DFT results

Nd5NiBi2 (Pbam), (210) surface; DFT-r2SCAN; surface formation energy 0.8 J m-2
Ni5Si (Cmmm), (131) surface; DFT-r2SCAN; surface formation energy 2.0 J m-2